DFT results

HSE06 on r2SCAN geometries gives an O atom (bonded to 4 Zn; 3.00 Å from the defect) at an O vacancy holding two H (charge +2; as one H on metal and a hydroxyl; the missing O was bonded to 4 Zn; nearest metals Zn at 1.8 Å, Zn at 1.9 Å, Zn at 2.1 Å, Zn at 2.4 Å and Zn at 3.4 Å) in a-GaZnO (Ga:Zn = 1:2) (remark: such values missed their lab check; a learned potential made the glass) a quadrupole coupling C_Q of ¹⁷O of -2.83 MHz. HSE06 on r2SCAN geometries gives an In atom (bonded to 5 O; 1.79 Å from the defect) at an O vacancy with one H 3.5 Å away (charge -1; as H on metal; the missing O was bonded to 2 In and 1 Ga; the metals nearest to the vacant site are In at 1.7 Å, In at 1.8 Å, In at 2.1 Å, In at 3.0 Å and In at 3.6 Å) in amorphous 4:1:1 indium-gallium-zinc oxide (remark: such values missed their lab check, which had only other elements; a learned potential made the glass; it may ionize in a larger cell; metals trap two of the electrons, and in HSE06 such forms are almost never as stable as charge +1) a quadrupole coupling C_Q of ¹¹⁵In of 129 MHz. HSE06 gives the F–Zn complex (F_i–Zn_Ga) in wurtzite GaN (space group P63mc) (in its lowest form at each charge) (remark: not checked against measurements) a lowest principal value of the elastic dipole (positive if it expands the crystal) (charge 0) of 9.9 eV, a middle principal value of the elastic dipole (positive if it expands the crystal) (charge 0) of 12.1 eV and a highest principal value of the elastic dipole (positive if it expands the crystal) (charge 0) of 22.0 eV. harmonic transition-state theory on optB88-vdW//rev-vdW-DF2 gives bond scission in SiI3CH2CHCH2* to give CH2CHCH2* and SiI3* on NiSi(010) with a mixed Ni–Si termination (axis convention b < a < c) (remark: the same calculation in rev-vdW-DF2 missed its lab check on barriers; only an estimate, as no saddle converged) a log10 of the forward rate constant in s⁻¹ (200 °C) of 7.4, a log10 of the forward rate constant in s⁻¹ (300 °C) of 8.6, a log10 of the forward rate constant in s⁻¹ (400 °C) of 9.4 and a log10 of the reaction probability per collision from the gas (300 °C) of 0.0. rev-vdW-DF2 predicts that the reaction SiBr2I2* → SiBrI2* + Br* on Si-terminated Mo5Si3(110) (remark: a much lower path may exist; DFT didn't follow the whole path) has a Br-Si distance in the transition state (breaking bond) of 2.34 Å, a magnitude of the transition state's imaginary frequency (rigid slab) of 31 cm-1, a net Bader charge on the adsorbate in the transition state of -0.31 e and a zero-point correction to the forward barrier of -0.01 eV. r2SCAN-D4/SMD//B3LYP-D4 gives H2O2-driven In–P bond oxidation involving H3O⁺ in aqueous medium for a cluster mimicking InP (In(OH)2(H2O)-PH2) (3 further explicit waters, etchant at 1 mol/L, its parts already together, multistep oxidation) (remark: this method missed its lab check; includes the metal's uptake of water; the metal may hold too few waters) a Gibbs energy of the reactant complex relative to the separated reactants (25 °C) of -68.6 kJ/mol, a Gibbs energy of the first transition state relative to the separated reactants (P-O forms, O-O breaks and 2 H transfers, 25 °C) of -8.2 kJ/mol and a Gibbs energy of the third transition state relative to the separated reactants (In-O forms and In-P breaks, 25 °C) of -338.6 kJ/mol. PBEsol gives substitutional Al on Ru sites at the Σ3 (111)[1-10] STGB in CsCl-structured RuAl (1.62 solute atoms per nm²) (remark: not checked against measurements) a segregation energy from the same sort of site in bulk RuAl (negative if bound) (most stable site) of -0.51 eV. optB88-vdW//rev-vdW-DF2 predicts that the dissociation of adsorbed CH3C(O)2CHC(O)O into adsorbed CH3C(O)2CHCO and O on Rh(100) (remark: the same calculation in rev-vdW-DF2 missed its lab check) has an activation barrier from the adsorbed reactant of 1.05 eV.